Calculated properties

4H-carborundum, complex formed by interstitial H and P at the C position, k-type C site, M = 1 μB (q = +1), M = 0 μB (q = 0), metastable structure at q = +1 by HISS + one-dimensional multiphonon theory with HSE06 coupling (remark: one charge is never the lowest (negative U); other routes probably dominate; such values missed their lab check badly, and real capture can be far faster) -> σn (direct multiphonon, 300 K, q = +1) 2.8e-22 cm²
beta-trisilicon tetranitride in P6_3/m, hexagonal, complex formed by a vacant N site and Hf at the Si position, 3-fold Si-coordinated N site, mean distance 1.74 Å, total magnetic moment 0 μB for q = -1 and 1 μB for q = -2, metastable configuration for q = -1 by HSE06 + one-dimensional multiphonon theory (remark: depends on where the coupling is taken; such values missed their lab check badly, and real capture can be far faster) -> σn (direct multiphonon, 300 K, q = -1) 1.7e-18 cm², σn (direct multiphonon, 150 K, q = -1) 1.9e-19 cm², σn (direct multiphonon, 450 K, q = -1) 5.5e-18 cm², electron capture coefficient Cn at 300 K by direct multiphonon capture, initial charge state -1 2.4e-11 cm³/s, thermal activation energy of σn near 300 K, electron capture at q = -1 0.08 eV